We ran PET-OMat-S (machine-learned potential) on LiIn₃ intermetallic (space group Pm3̄m) and found that its heat of formation is -0.1 eV/atom.
When the tantalum niobium selenide TaNbSe₅ (space group P2/m) is calculated with PBEsol, the heat of formation is -0.4 eV/atom.
We ran r2SCAN on IrCoAl₂ intermetallic (space group Fm3̄m) and found that its heat of formation is -0.8 eV/atom.
When the lanthanum iridium silicide LaIrSi₃ (space group I4mm) is calculated with PW91, the heat of formation is -0.8 eV/atom.
We ran r2SCAN on ordered Sn₀.₅Ge₀.₅O₂ (space group Cmmm) (remark: doubtful: it includes the strain energy of another functional's geometry) and found that its heat of formation is -1.8 eV/atom.
We ran PBEsol on SrCaHfRuO₆ (space group I4̄) and found that its heat of formation is -2.7 eV/atom.
We ran PET-OMat-S (machine-learned potential) on SnSi₇C₅Ge₃ (space group Pm) and found that its heat of formation is 0.4 eV/atom.
When NaTaSO2 (space group P4/mmm) is calculated with PBE (remark: doubtful: it includes the strain energy of another functional's geometry), the heat of formation is -2.0 eV/atom.
When Pt3Ni3GeSi2 (space group I-4m2) is calculated with PBEsol, the heat of formation is -0.5 eV/atom.
We ran r2SCAN on TaNb5N6 (space group P-6m2) (remark: doubtful: it includes the strain energy of another functional's geometry) and found that its heat of formation is -1.3 eV/atom.
When HfVSiGe (space group Pmm2) is calculated with PET-OMAD-S (machine-learned potential), the heat of formation is -0.3 eV/atom.
When CaNbO₂S (space group P4/mmm) is calculated with PBE (remark: doubtful: it includes the strain energy of another functional's geometry), the heat of formation is -2.2 eV/atom.
When the titanium tantalum carbide TiTaC₂ (space group P6̄m2) is calculated with PBEsol, the heat of formation is -0.6 eV/atom.
When ordered In₀.₂₅Ga₀.₇₅As (space group Cc) is calculated with PBE (remark: doubtful: it includes the strain energy of another functional's geometry), the heat of formation is -0.3 eV/atom.
We ran PBE on AgCo₃ intermetallic (space group Pm3̄m) and found that its heat of formation is 0.4 eV/atom.
When ordered Ta₀.₅Nb₀.₅P (space group P4/mmm) is calculated with PET-OMat-S (machine-learned potential), the heat of formation is -0.5 eV/atom.
When Sr2ZrTiO6 (space group Amm2) is calculated with PBEsol, the heat of formation is -3.3 eV/atom.
When BiSbSeTe₂ (space group C2/m) (C2/m order with 56% unlike pairs) is calculated with PET-OMAD-S+D3(BJ) (machine-learned potential), the heat of formation is -0.2 eV/atom.
When ordered Sn₀.₂₅Si₀.₇₅O₂ (space group P3m1) is calculated with SevenNet-l3i5+D3(BJ) (machine-learned potential), the heat of formation is -2.3 eV/atom.
We ran WC on Ni₂MnTl intermetallic (space group Fm3̄m) and found that its heat of formation is 0.2 eV/atom.
When InPt2 (space group Fd-3m) is calculated with PET-OMAD-S (machine-learned potential), the heat of formation is -0.2 eV/atom.
When B₃Al₂P₅ (space group R3m) is calculated with r2SCAN+rVV10 (remark: doubtful: it includes the strain energy of another functional's geometry), the heat of formation is -0.3 eV/atom.
We ran PBE+rVV10L on the hafnium molybdenum nitride HfMoN₂ (space group Pmmn) (remark: doubtful: it includes the strain energy of another functional's geometry) and found that its heat of formation is -1.2 eV/atom.
We ran PBE on the lithium copper tungsten sulfide Li₂Cu₂WS₄ (space group I4̄2m) and found that its heat of formation is -0.4 eV/atom.